At the r2SCAN level, GaP(110) covered by LaPb$_{3}$ shows an interfacial energy σ of 0.26 J/m².
At the r2SCAN with hybrid band edges level, a-Ca$_{0.6}$Al$_{0.4}$O$_{1.2}$ on top of GaN (remark: a learned potential made the glass; this method failed a lab check: barrier for electrons) shows a conduction band offset of Ca$_{0.6}$Al$_{0.4}$O$_{1.2}$ with respect to GaN of 1.582 eV.
At the r2SCAN+rVV10 with HSE06 band edges level, the HfS$_{2}$/MoO$_{3}$ vdW heterojunction (remark: unreliable, as it has next to no gap) shows a conduction band offset of HfS$_{2}$ with respect to MoO$_{3}$ of 1.454 eV.
At the r2SCAN level, GaSb(100) covered by HfB$_{2}$ shows an interfacial energy σ of 2.31 J/m².